Simulation summary

Compound	Symmetry	Theory	Density of states within about 0.4 eV of the Fermi energy [states/eV per atom]
Ru2CoNiAl4	R-3m	r²SCAN	0.199
Ge3C2	Cm	PBE+D3(BJ)	0.106